Computed values

Within r2SCAN, for the best-conducting or the mean polarisation, NbWSe4 (P-6m2) is found to have a photon energy for an interband contribution of 1 to the imaginary permittivity (light polarized along the best-conducting direction or polarization-averaged) of 0.62 eV and a first plasmon energy E_p (best-conducting or mean polarisation) of 0.59 eV.